- Rb2NbSeBr4Cl (space group I4mm): DFT (PBEsol) largest normal-mode wavenumber at the simulation cell's Brillouin-zone center 338.3 cm⁻¹, mixing energy relative to Rb2NbSeCl5 and Rb2NbSeBr5 in the I4mm structure 5.634 meV/atom